- Au2As2P (#12): SCAN (remark: doubtful: it includes the strain energy of another functional's geometry) excess enthalpy over a mechanical mixture of C2/m Au2P3 and C2/m Au2As3 62.62 meV/atom